First-principles data

PBEsol+SOC predicts that Rh2Co3Ni (C2/m) (+2% uniaxial strain along [001]) has a net magnetization of 1.1 μ_B/atom.